Computed values

| formula | symmetry | functional | result |
|---|---|---|---|
| NiRhF6 | Fm-3m | r2SCAN+U | Ni 3d orbital occupancy per atom 8.1; occupied Ni 3d band center relative to the valence band maximum -2.96 eV; Rh 4d orbital occupancy per atom 6.6; occupied Rh 4d band center relative to the valence band maximum -3.38 eV; F 2p orbital occupancy per atom 5.6; occupied F 2p band center relative to the valence band maximum -3.88 eV |
| Ba2Pd4PtBi3 | P-4m2 | r2SCAN+rVV10 | Ba 5p orbital occupancy per atom 6.0; centre of gravity of the occupied Ba 5p states with respect to the Fermi energy -13.44 eV; Pd 4d orbital occupancy per atom 9.4; centre of gravity of the occupied Pd 4d states with respect to the Fermi energy -2.92 eV; Pt 5d orbital occupancy per atom 9.3; centre of gravity of the occupied Pt 5d states with respect to the Fermi energy -2.13 eV |
| NiSiSb | P21/c | DFT (r2SCAN) | Sb 5p orbital occupancy per atom 3.3; centre of gravity of the occupied Sb 5p states with respect to the Fermi energy -3.70 eV |
| Sr3YTe4 | Cmmm | r2SCAN+rVV10 | Y 4d orbital occupancy per atom 2.1; Te 5s orbital occupancy per atom 1.8; centre of gravity of the occupied Te 5s states with respect to the Fermi energy -12.30 eV; Te 5p orbital occupancy per atom 5.2; centre of gravity of the occupied Te 5p states with respect to the Fermi energy -3.89 eV |
| Ba8Ni2Au | C2/m | DFT (r2SCAN) | Ba 5p orbital occupancy per atom 6.0; centre of gravity of the occupied Ba 5p states with respect to the Fermi energy -14.46 eV; Ni 3d orbital occupancy per atom 9.2; centre of gravity of the occupied Ni 3d states with respect to the Fermi energy -1.40 eV; Au 5d orbital occupancy per atom 9.8; centre of gravity of the occupied Au 5d states with respect to the Fermi energy -4.79 eV |
| CuMnGeS4 | Imma | DFT (r2SCAN) | Ge 4p orbital occupancy per atom 2.1; S 3p orbital occupancy per atom 4.7; centre of gravity of the occupied S 3p states with respect to the Fermi energy -4.00 eV |
| RbCdSb | P63/mmc | r2SCAN+rVV10 | Rb 4p orbital occupancy per atom 6.0; occupied Rb 4p band center relative to the valence band maximum -11.76 eV; Cd 4d orbital occupancy per atom 10; occupied Cd 4d band center relative to the valence band maximum -8.94 eV; Sb 5s orbital occupancy per atom 1.8; occupied Sb 5s band center relative to the valence band maximum -8.73 eV |
| Y3Bi5O12 | I-43m | DFT (r2SCAN) | Y 4d orbital occupancy per atom 1.1; occupied Y 4d band center relative to the valence band maximum -2.51 eV; Bi 6s orbital occupancy per atom 1.6; occupied Bi 6s band center relative to the valence band maximum -7.99 eV; Bi 6p orbital occupancy per atom 1.6; occupied Bi 6p band center relative to the valence band maximum -2.95 eV |
| CsK2TeCl | Cmcm | r2SCAN+rVV10 | Cs 5p orbital occupancy per atom 6.0; occupied Cs 5p band center relative to the valence band maximum -8.82 eV; K 3p orbital occupancy per atom 6.0; occupied K 3p band center relative to the valence band maximum -13.73 eV; Te 5s orbital occupancy per atom 1.8; occupied Te 5s band center relative to the valence band maximum -8.98 eV |
| Cs3Bi2I3Cl6 | P-3m1 | r2SCAN+rVV10 | Cs 5p orbital occupancy per atom 6.0; occupied Cs 5p band center relative to the valence band maximum -7.26 eV; Bi 6s orbital occupancy per atom 2.0; occupied Bi 6s band center relative to the valence band maximum -9.51 eV; Bi 6p orbital occupancy per atom 2.0; I 5p orbital occupancy per atom 5.5 |
| MgHg3Br8 | R-3m | r2SCAN+rVV10 | Hg 5d orbital occupancy per atom 10; occupied Hg 5d band center relative to the valence band maximum -5.60 eV; Br 4p orbital occupancy per atom 5.6; occupied Br 4p band center relative to the valence band maximum -1.71 eV |
| ZrTaAlC | P-3m1 | DFT (r2SCAN) | C 2p orbital occupancy per atom 3.2; centre of gravity of the occupied C 2p states with respect to the Fermi energy -4.03 eV |